DFT results

Cu3Au-type Mn3Ge, (110) face | r2SCAN | surface energy: 1.61 J/m²